Relaxed structures from a DFT study of interstitial Fe in MgZn3Se4 (P-43m)

They can include metastable forms and reference structures, such as a clean host or a free molecule. Learned potentials proposed many of the starting structures, and made any amorphous part.

A periodic cell (1 Fe, 6 Mg, 24 Se and 18 Zn atoms, charge -1, net moment 3 μB), relaxed in DD-RSH-CAM:
49
Lattice="-5.7376 -5.7376 5.7376 -5.7376 5.7376 5.7376 -5.7376 0 -11.4751" pbc="T T T"
Se -7.29 1.39 -7.272
Zn -8.609 -2.934 -5.905
Mg -5.696 0.098 -5.807
Zn -8.616 2.819 -5.784
Mg -11.448 5.712 -5.759
Mg -11.417 -0.026 -5.69
Se -7.141 -1.539 -4.57
Se -9.991 -4.267 -4.295
Se -9.924 1.411 -4.223
Se -12.871 4.293 -4.239
Zn -11.65 -2.93 -2.957
Zn -2.797 0.099 -2.869
Zn -11.444 2.821 -2.884
Zn -5.591 -2.717 -2.765
Zn -8.376 0.153 -2.679
Fe -8.051 -2.277 -2.349
Se -12.938 1.384 -1.562
Se -10.303 -1.527 -1.511
Se -10.058 4.26 -1.46
Se -4.065 -1.376 -1.402
Se -7.07 1.784 -1.383
Mg -6.383 -0.592 -0.665
Mg -11.471 0.079 0.019
Zn -8.487 -2.69 0.093
Zn -8.594 2.994 0.07
Se -12.929 -1.48 1.347
Se -4.431 1.313 1.283
Se -9.96 -4.223 1.428
Se -9.982 1.512 1.491
Se -7.147 4.333 1.525
Se -7.145 -1.361 1.644
Zn -2.983 0.022 2.735
Zn -11.39 -2.738 2.805
Zn -14.381 -0.159 2.791
Zn -5.652 2.785 2.778
Zn -5.709 -2.866 2.893
Zn -8.549 0.123 2.952
Se -12.969 1.245 4.193
Se -4.272 4.245 4.241
Se -7.144 -4.244 4.316
Se -9.952 -1.394 4.26
Se -4.275 -1.449 4.253
Se -7.088 1.504 4.348
Zn -8.726 -2.963 5.734
Mg -11.45 -0.03 5.734
Zn -8.511 2.886 5.783
Se -7.274 -1.495 7.087
Se -10.012 1.483 7.17
Zn -8.626 -0.056 8.536

A periodic cell (1 Fe, 6 Mg, 24 Se and 18 Zn atoms, charge -2, net moment 2 μB), relaxed in DD-RSH-CAM with forces of up to 0.13 eV/Å left:
49
Lattice="-5.7376 -5.7376 5.7376 -5.7376 5.7376 5.7376 -5.7376 0 -11.4751" pbc="T T T"
Se -7.297 1.367 -7.276
Zn -8.614 -2.999 -5.929
Mg -5.735 0.049 -5.779
Zn -8.608 2.824 -5.808
Mg -11.392 -0.036 -5.667
Se -7.13 -1.66 -4.633
Se -10.028 -4.31 -4.33
Se -9.919 1.458 -4.238
Se -12.875 4.29 -4.213
Zn -11.665 -2.959 -2.976
Zn -11.444 2.82 -2.868
Zn -2.814 0.107 -2.847
Zn -5.628 -2.694 -2.726
Zn -8.299 0.27 -2.676
Fe -8.062 -2.153 -2.283
Se -12.941 1.339 -1.599
Se -10.358 -1.56 -1.54
Se -10.053 4.259 -1.465
Se -4.033 -1.36 -1.358
Se -6.987 1.872 -1.286
Mg -6.412 -0.609 -0.685
Mg -11.444 0.072 0.005
Zn -8.453 -2.717 0.112
Zn -8.603 3.017 0.097
Se -12.923 -1.494 1.325
Se -4.413 1.329 1.311
Se -9.981 -4.247 1.442
Se -9.977 1.524 1.508
Se -7.148 4.363 1.549
Se -7.112 -1.315 1.682
Zn -11.376 -2.72 2.802
Zn -14.39 -0.177 2.757
Zn -2.996 0.006 2.755
Zn -5.664 2.793 2.784
Zn -5.712 -2.851 2.888
Zn -8.527 0.157 2.961
Se -12.972 1.195 4.117
Se -4.268 4.25 4.221
Se -7.139 -4.235 4.312
Se -4.273 -1.47 4.268
Se -9.933 -1.368 4.255
Se -7.068 1.514 4.384
Zn -8.738 -2.963 5.712
Mg -11.494 -0.025 5.688
Mg -5.74 5.683 5.7
Zn -8.507 2.889 5.802
Se -7.282 -1.516 7.061
Se -10.038 1.474 7.15
Zn -8.636 -0.069 8.491

A periodic cell (1 Fe, 6 Mg, 24 Se and 18 Zn atoms, charge -4, net moment 2 μB), relaxed in DD-RSH-CAM:
49
Lattice="-5.7376 -5.7376 5.7376 -5.7376 5.7376 5.7376 -5.7376 0 -11.4751" pbc="T T T"
Se -7.136 -1.342 -10.034
Se -7.321 1.428 -7.198
Mg -5.816 -0.041 -5.751
Zn -8.63 2.941 -5.755
Mg -11.402 -0.226 -5.663
Mg -11.236 -5.542 -5.51
Zn -8.151 -3.636 -5.222
Se -10.559 -3.202 -4.862
Se -10.081 1.544 -4.335
Se -4.317 1.326 -4.186
Se -7.21 -1.27 -4.146
Fe -8.614 -3.154 -2.868
Zn -8.605 0.248 -2.85
Zn -11.479 2.951 -2.871
Zn -2.802 0.012 -2.719
Zn -10.975 -3.635 -2.464
Se -4.242 -1.461 -1.5
Se -9.915 -1.284 -1.489
Se -12.855 1.393 -1.548
Se -7.107 1.546 -1.373
Se -10.006 4.218 -1.388
Se -6.74 -3.762 -0.971
Zn -9.16 -3.781 -0.584
Mg -5.759 -0.149 0.007
Mg -11.43 -0.044 -0.002
Zn -8.579 2.889 0.06
Se -4.361 1.562 1.33
Se -12.906 -1.513 1.456
Se -7.319 -1.451 1.462
Se -9.898 1.384 1.475
Se -7.16 4.32 1.499
Zn -12.047 1.995 2.351
Zn -14.779 0.093 2.473
Zn -2.969 0.107 2.698
Zn -11.441 -2.86 2.849
Zn -5.772 -2.64 2.882
Zn -5.732 2.873 2.913
Zn -8.437 0.033 2.957
Se -4.171 -1.331 4.139
Se -10.022 -1.397 4.249
Se -7.123 -4.232 4.294
Se -7.107 1.49 4.414
Zn -8.567 -2.784 5.692
Zn -8.594 2.992 5.736
Mg -11.382 0.039 5.817
Se -7.367 -1.381 7.243
Se -10.012 1.609 7.261
Zn -8.694 0.071 8.566
Se -10.062 -1.37 10.047

A periodic cell (1 Fe, 6 Mg, 24 Se and 18 Zn atoms, charge -4, net moment 4 μB), relaxed in DD-RSH-CAM:
49
Lattice="-5.7376 -5.7376 5.7376 -5.7376 5.7376 5.7376 -5.7376 0 -11.4751" pbc="T T T"
Se -7.111 -1.329 -10.086
Se -7.333 1.393 -7.244
Zn -8.629 2.936 -5.813
Mg -5.827 -0.011 -5.743
Mg -11.353 -0.3 -5.621
Mg -11.166 -5.409 -5.446
Se -10.493 -2.942 -4.773
Se -10.078 1.568 -4.34
Se -4.239 1.304 -4.186
Se -7.094 -1.162 -4.009
Fe -8.635 -2.744 -2.879
Zn -11.528 2.952 -2.88
Zn -8.567 0.397 -2.813
Zn -2.765 0.011 -2.661
Zn -10.933 -3.826 -2.505
Se -4.22 -1.459 -1.463
Se -12.932 1.398 -1.546
Se -9.836 -1.151 -1.412
Se -7.066 1.636 -1.331
Se -10.048 4.181 -1.342
Se -6.804 -3.774 -1.03
Zn -9.198 -3.97 -0.686
Mg -5.759 -0.135 0.008
Mg -11.444 0.02 -0.012
Zn -8.59 2.908 0.117
Zn -13.995 1.809 0.595
Se -4.362 1.565 1.331
Se -12.814 -1.592 1.392
Se -7.326 -1.456 1.438
Se -9.915 1.404 1.523
Se -7.15 4.334 1.531
Zn -14.962 -0.223 2.217
Zn -12.149 1.836 2.319
Zn -2.959 0.071 2.643
Zn -11.358 -2.875 2.838
Zn -5.781 -2.641 2.847
Zn -8.419 0.031 2.944
Zn -5.729 2.852 2.933
Se -4.177 -1.34 4.081
Se -10.009 -1.376 4.239
Se -7.084 -4.199 4.349
Se -7.075 1.447 4.43
Zn -8.583 -2.766 5.708
Zn -8.572 2.956 5.728
Mg -11.407 0.036 5.797
Se -10.036 1.601 7.229
Se -7.416 -1.362 7.256
Zn -8.754 0.062 8.578
Se -10.107 -1.354 10.065

A periodic cell (1 Fe, 6 Mg, 24 Se and 18 Zn atoms, charge -3, net moment 1 μB), relaxed in DD-RSH-CAM with forces of up to 0.13 eV/Å left:
49
Lattice="-5.7376 -5.7376 5.7376 -5.7376 5.7376 5.7376 -5.7376 0 -11.4751" pbc="T T T"
Se -7.284 1.409 -7.189
Mg -5.764 -0.085 -5.815
Mg -11.41 -0.373 -5.663
Zn -8.658 2.9 -5.747
Mg -11.211 -5.447 -5.475
Zn -8.375 -3.667 -5.278
Se -10.684 -2.95 -4.943
Se -12.843 4.353 -4.361
Se -10.069 1.409 -4.334
Se -4.28 1.4 -4.333
Se -7.155 -1.447 -4.179
Zn -8.639 0.054 -2.861
Zn -2.804 0.068 -2.877
Zn -5.758 2.807 -2.946
Zn -11.458 2.899 -2.908
Fe -8.579 -3.282 -2.841
Zn -5.639 -2.828 -2.776
Zn -10.972 -3.816 -2.653
Se -12.894 1.403 -1.528
Se -9.986 -1.456 -1.438
Se -4.162 -1.398 -1.43
Se -7.161 1.44 -1.437
Se -9.988 4.161 -1.421
Se -6.946 -4.183 -1.204
Mg -11.53 -0.062 0.026
Mg -5.709 -0.023 0.022
Zn -8.608 2.802 0.025
Zn -8.585 -2.832 0.051
Se -4.322 1.591 1.348
Se -12.971 -1.529 1.478
Se -7.254 -1.372 1.481
Se -10.047 1.445 1.49
Se -7.198 4.238 1.484
Zn -14.937 0.037 2.36
Zn -2.872 0.103 2.65
Zn -5.751 -2.724 2.904
Zn -8.598 0.081 2.929
Zn -5.744 2.851 2.945
Se -4.182 -1.299 4.015
Se -10.061 -1.463 4.177
Se -7.157 -4.259 4.27
Se -4.384 4.344 4.349
Se -7.123 1.394 4.377
Zn -8.579 -2.765 5.662
Mg -11.355 -0.087 5.84
Zn -8.527 2.869 5.771
Se -7.503 -1.326 7.24
Se -10.076 1.581 7.215
Zn -8.783 0.081 8.634

A periodic cell (1 Fe, 6 Mg, 24 Se and 18 Zn atoms, charge -3, net moment 3 μB), relaxed in DD-RSH-CAM:
49
Lattice="-5.7376 -5.7376 5.7376 -5.7376 5.7376 5.7376 -5.7376 0 -11.4751" pbc="T T T"
Se -7.1 -1.365 -10.096
Se -7.334 1.39 -7.156
Mg -5.727 -0.066 -5.833
Zn -8.673 2.922 -5.758
Mg -11.37 -0.362 -5.652
Mg -11.19 -5.423 -5.46
Se -10.54 -2.904 -4.821
Se -10.055 1.433 -4.326
Se -7.129 -1.367 -4.167
Fe -8.739 -3.114 -3.005
Zn -5.711 2.734 -2.927
Zn -11.445 2.926 -2.91
Zn -5.61 -2.706 -2.785
Zn -8.598 0.127 -2.829
Zn -2.748 0.078 -2.843
Zn -11.004 -4.179 -2.667
Se -12.897 1.392 -1.636
Se -9.988 -1.374 -1.421
Se -4.126 -1.368 -1.388
Se -7.124 1.454 -1.371
Se -9.947 4.127 -1.401
Se -7.104 -4.075 -1.346
Mg -11.588 -0.029 0.028
Zn -8.625 -2.73 0.094
Mg -5.694 -0.025 0.068
Zn -8.623 2.764 0.078
Zn -14.105 1.609 0.451
Se -9.955 -4.351 1.407
Se -4.311 1.599 1.371
Se -12.907 -1.624 1.486
Se -7.246 -1.347 1.534
Se -10.086 1.447 1.538
Se -7.195 4.256 1.481
Zn -14.863 -0.032 2.315
Zn -2.89 0.085 2.671
Zn -5.747 -2.747 2.9
Zn -5.735 2.875 2.945
Zn -8.613 0.104 2.974
Se -4.191 -1.342 4.012
Se -10.094 -1.446 4.189
Se -7.136 -4.23 4.323
Se -7.106 1.41 4.385
Zn -8.609 -2.733 5.675
Mg -11.514 -0.027 5.709
Zn -8.506 2.865 5.789
Se -10.15 1.564 7.122
Se -7.471 -1.34 7.223
Zn -8.81 0.076 8.535
Se -10.12 -1.354 10.074

A periodic cell (1 Fe, 6 Mg, 24 Se and 18 Zn atoms, charge -1, net moment 1 μB), relaxed in DD-RSH-CAM:
49
Lattice="-5.7376 -5.7376 5.7376 -5.7376 5.7376 5.7376 -5.7376 0 -11.4751" pbc="T T T"
Se -7.158 -1.421 -9.978
Se -7.274 1.391 -7.279
Se -9.974 -1.45 -7.188
Zn -8.57 -2.928 -5.843
Mg -5.718 0.066 -5.799
Zn -8.605 2.855 -5.838
Mg -11.456 -0.043 -5.719
Se -7.042 -1.612 -4.497
Se -9.997 -4.268 -4.304
Se -10.015 1.497 -4.328
Zn -11.607 -2.909 -2.946
Zn -2.795 0.056 -2.852
Zn -11.461 2.867 -2.87
Zn -8.51 0.252 -2.839
Fe -8.086 -2.134 -2.219
Se -12.936 1.399 -1.562
Se -10.303 -1.502 -1.48
Se -10.023 4.292 -1.479
Se -4.093 -1.433 -1.427
Se -7.115 1.723 -1.425
Mg -6.27 -0.496 -0.525
Mg -17.177 -0.026 -0.013
Mg -11.482 0.09 0.027
Zn -8.59 2.98 0.048
Zn -8.511 -2.784 0.176
Se -12.929 -1.489 1.344
Se -4.469 1.286 1.266
Se -9.989 -4.284 1.463
Se -9.927 1.467 1.458
Se -7.146 4.33 1.493
Se -7.13 -1.4 1.68
Zn -2.997 0.033 2.742
Zn -11.401 -2.765 2.807
Zn -14.345 -0.107 2.775
Zn -5.673 2.789 2.764
Zn -5.676 -2.879 2.938
Zn -11.312 2.936 2.915
Zn -8.552 0.089 2.969
Se -12.868 1.291 4.112
Se -7.155 -4.266 4.323
Se -9.975 -1.424 4.275
Se -7.107 1.508 4.335
Zn -8.734 -2.982 5.735
Mg -11.46 0.005 5.717
Zn -8.514 2.886 5.796
Se -7.277 -1.514 7.089
Se -10.011 1.484 7.175
Zn -8.616 -0.046 8.523
Se -10.024 -1.474 9.945

A periodic cell (1 Fe, 6 Mg, 24 Se and 18 Zn atoms, charge -1, net moment 3 μB), relaxed in DD-RSH-CAM with forces of up to 0.15 eV/Å left:
49
Lattice="-5.7376 -5.7376 5.7376 -5.7376 5.7376 5.7376 -5.7376 0 -11.4751" pbc="T T T"
Se -7.192 -1.438 -9.988
Se -7.331 1.333 -7.228
Se -10.013 -1.461 -7.149
Zn -8.593 -2.939 -5.841
Mg -5.688 0.108 -5.77
Zn -8.637 2.805 -5.763
Mg -11.419 -0.007 -5.638
Se -6.987 -1.67 -4.513
Se -10.033 -4.272 -4.298
Se -9.918 1.421 -4.175
Zn -11.741 -2.983 -2.96
Zn -2.881 0.083 -2.861
Zn -11.45 2.858 -2.895
Zn -8.394 0.21 -2.5
Fe -8.061 -2.206 -2.33
Se -12.955 1.422 -1.573
Se -10.417 -1.585 -1.542
Se -4.224 -1.489 -1.51
Se -10.033 4.32 -1.48
Se -6.959 1.871 -1.373
Mg -6.413 -0.525 -0.611
Mg -11.515 0.045 -0.048
Zn -8.546 3.046 0.01
Zn -8.5 -2.51 0.089
Se -12.954 -1.464 1.343
Se -9.8 1.349 1.313
Se -4.454 1.303 1.29
Se -9.92 -4.178 1.392
Se -7.165 4.36 1.54
Se -7.041 -1.373 1.713
Zn -11.341 -2.684 2.739
Zn -11.181 2.749 2.714
Zn -14.357 -0.085 2.776
Zn -3.032 -0.005 2.759
Zn -5.659 2.795 2.783
Zn -5.698 -2.928 2.98
Zn -8.463 0.091 2.994
Se -12.83 1.335 4.073
Se -7.213 -4.288 4.338
Se -9.953 -1.36 4.266
Se -4.279 4.25 4.25
Se -7.087 1.538 4.381
Zn -8.764 -2.955 5.737
Mg -11.475 0.004 5.738
Mg -5.732 5.698 5.722
Zn -8.585 2.906 5.767
Se -7.302 -1.497 7.08
Se -10.025 1.476 7.193
Zn -8.626 -0.061 8.544

A periodic cell (1 Fe, 6 Mg, 24 Se and 18 Zn atoms, charge +1, net moment 3 μB), relaxed in HSE06:
49
Lattice="-5.7376 -5.7376 5.7376 -5.7376 5.7376 5.7376 -5.7376 0 -11.4751" pbc="T T T"
Fe -8.573 -2.87 -8.076
Se -7.171 1.477 -7.188
Se -10.006 4.262 -7.167
Mg -11.453 -5.723 -5.717
Mg -5.722 0.004 -5.715
Zn -8.558 2.885 -5.735
Zn -8.588 -2.863 -5.59
Mg -11.529 0.086 -5.606
Se -12.928 -1.517 -4.273
Se -9.925 1.473 -4.262
Se -9.994 -4.289 -4.226
Se -7.172 -1.456 -4.229
Se -12.945 4.245 -4.232
Zn -14.319 -0.111 -2.856
Zn -2.862 0.011 -2.878
Zn -11.322 2.873 -2.854
Zn -11.444 -2.864 -2.835
Zn -8.562 0.004 -2.818
Se -9.979 -1.469 -1.455
Se -4.264 -1.436 -1.466
Se -12.752 1.311 -1.492
Se -7.165 -4.262 -1.433
Se -7.176 1.48 -1.439
Se -9.969 4.295 -1.427
Zn -8.602 -2.884 0.003
Mg -5.726 0.01 0.017
Zn -8.561 2.884 0.02
Mg -11.354 -0.078 0.144
Se -7.226 -1.447 1.446
Se -4.264 1.509 1.443
Se -10.001 -4.261 1.48
Se -12.929 -1.474 1.508
Se -9.961 1.507 1.501
Se -7.176 4.295 1.489
Zn -11.45 -2.868 2.899
Zn -5.839 -2.851 2.855
Zn -14.295 0.007 2.912
Zn -8.587 0.012 2.885
Zn -2.865 0.124 2.857
Zn -11.451 2.866 2.899
Zn -5.718 2.885 2.868
Se -4.407 -1.309 4.236
Se -7.19 -4.288 4.286
Se -9.989 -1.435 4.279
Se -7.167 1.474 4.272
Zn -8.6 -2.86 5.7
Zn -8.588 2.888 5.657
Mg -11.446 0.006 5.764
Se -9.943 1.51 7.242

A periodic cell (6 Mg, 24 Se and 18 Zn atoms), relaxed in DD-RSH-CAM:
48
Lattice="-5.7376 -5.7376 5.7376 -5.7376 5.7376 5.7376 -5.7376 0 -11.4751" pbc="T T T"
Se -7.201 1.432 -7.226
Zn -8.612 -2.895 -5.768
Mg -5.747 -0.026 -5.757
Zn -8.612 2.842 -5.771
Se -10.019 -4.306 -4.304
Se -7.202 -1.492 -4.3
Se -10.018 1.44 -4.302
Zn -11.483 -2.897 -2.897
Zn -8.614 -0.034 -2.897
Zn -2.872 -0.028 -2.89
Zn -11.484 2.841 -2.896
Zn -5.745 2.842 -2.892
Se -7.205 -4.305 -1.487
Se -10.017 -1.492 -1.485
Se -4.286 -1.482 -1.48
Se -12.941 1.431 -1.485
Se -7.209 1.433 -1.488
Se -10.028 4.25 -1.483
Zn -8.611 -2.901 -0.026
Mg -11.479 -0.028 -0.029
Mg -5.749 -0.019 -0.023
Zn -8.613 2.843 -0.027
Se -10.021 -4.306 1.44
Se -12.94 -1.49 1.431
Se -7.205 -1.487 1.433
Se -10.02 1.428 1.433
Se -4.28 1.432 1.437
Se -7.203 4.254 1.432
Zn -5.747 -2.902 2.84
Zn -14.352 -0.032 2.843
Zn -8.614 -0.033 2.84
Zn -2.872 -0.033 2.845
Zn -11.481 2.837 2.845
Zn -5.743 2.843 2.841
Se -7.203 1.433 4.249
Se -7.196 -4.309 4.256
Se -10.022 -1.484 4.252
Se -4.292 -1.488 4.251
Se -4.286 4.254 4.251
Zn -8.616 -2.904 5.704
Mg -11.48 -0.02 5.712
Mg -5.747 -0.021 5.709
Zn -8.61 2.843 5.711
Mg -5.731 5.718 5.723
Se -7.205 -1.491 7.163
Se -10.016 1.433 7.176
Se -7.203 4.253 7.17
Zn -8.61 -0.033 8.581

A periodic cell (1 Fe, 6 Mg, 24 Se and 18 Zn atoms, charge +2, net moment 4 μB), relaxed in DD-RSH-CAM:
49
Lattice="-5.7376 -5.7376 5.7376 -5.7376 5.7376 5.7376 -5.7376 0 -11.4751" pbc="T T T"
Se -7.19 1.41 -7.23
Zn -8.61 -2.706 -5.742
Mg -5.735 -0.002 -5.723
Zn -8.619 2.683 -5.749
Se -10.039 -4.303 -4.29
Se -7.175 -1.458 -4.261
Se -10.036 1.407 -4.261
Zn -8.575 -0.004 -2.857
Zn -2.913 -0.006 -2.88
Zn -11.413 2.92 -2.94
Zn -11.543 -2.811 -2.806
Zn -5.652 2.789 -2.792
Se -9.975 -1.5 -1.488
Se -4.297 -1.454 -1.466
Se -12.93 1.435 -1.463
Se -7.208 1.472 -1.458
Se -7.182 -4.268 -1.449
Se -10.041 4.244 -1.43
Zn -8.57 -2.868 0.028
Fe -14.357 -0.02 -0.009
Mg -11.31 -0.016 0.003
Mg -5.741 0.005 -0.005
Mg -0.184 -0.03 -0.021
Zn -8.589 2.862 0.019
Se -10.017 -4.266 1.436
Se -12.942 -1.474 1.452
Se -7.185 -1.451 1.464
Se -9.979 1.469 1.483
Se -4.277 1.471 1.451
Se -7.219 4.302 1.455
Zn -5.87 2.76 2.749
Zn -2.906 -0.006 2.845
Zn -5.755 -2.883 2.859
Zn -8.584 -0.015 2.871
Zn -11.457 2.856 2.875
Zn -14.35 -0.012 3.041
Se -7.239 -4.271 4.24
Se -4.306 -1.453 4.253
Se -10.02 -1.445 4.266
Se -7.212 1.465 4.293
Se -4.284 4.258 4.275
Zn -8.643 -2.877 5.695
Mg -11.483 -0.014 5.73
Mg -5.754 -0.005 5.71
Zn -8.652 2.865 5.704
Se -7.188 -1.502 7.153
Se -10.042 1.461 7.177
Se -7.246 4.227 7.218
Zn -8.619 -0.028 8.421
